Q: What does ωB97X-D3(BJ) give for the gas-phase abstraction MoCp2Cl2 + SiCl3 → MoCp2Cl + SiCl4?
A: The r(Mo–Cl) of the reacting bond in the first reactant is 2.44 Å, the Mo-Cl Mayer BO (reacting bond, reactant 1) is 0.91 and the Mo Hirshfeld charge (first reactant) is 0.50 e.

Task: estimate the ωB97X-V result for an intermediate complex in the ligand exchange MoCl4 + Al(C2H5)3 → Mo(C2H5)Cl3 + Al(C2H5)2Cl in the gas phase (2S + 1 = 3, old and new bonds coexisting).
Answer: Mo–Cl separation for the bond that undergoes scission in the reaction 2.63 Å, Mayer bond order of the Mo–Cl bond broken in the reaction 0.49, Al–C separation for the bond that undergoes scission in the reaction 2.12 Å, Mayer bond order of the Al–C bond broken in the reaction 0.47, Mo-C bond distance (bond that forms during the reaction) 2.28 Å and Mayer bond index of the Mo-C bond that the reaction creates 0.67